## Mg2CoB6 in Pmma, spin-orbit: if heavy
linear response in r2SCAN results
electron-phonon coupling λ in r2SCAN, with any correction for spin-orbit coupling: 0.26

## TcRu5B12 in P-62m, spin-orbit: if heavy
linear response in r2SCAN results
electron-phonon coupling λ in r2SCAN, with any correction for spin-orbit coupling: 0.30

## Sc₃BN in No. 166, spin-orbit: if heavy
linear response in r2SCAN results
electron-phonon coupling λ in r2SCAN, with any correction for spin-orbit coupling: 0.36